{"compound": "Pt3Au2", "space_group": "#166", "method": "EAM (force field)", "bulk modulus [GPa]": 185}
{"compound": "BeZnCuGaSe4", "space_group": "#82", "method": "PBEsol", "bulk modulus [GPa]": 72}
{"compound": "AlGeSe", "space_group": "#12", "method": "PET-OMat-S+D3(BJ) (machine-learned potential)", "bulk modulus [GPa]": 35}
{"compound": "Hg2Zn3Se4Te", "space_group": "#44", "method": "MACE-MPA-0 (machine-learned potential)", "bulk modulus [GPa]": 47}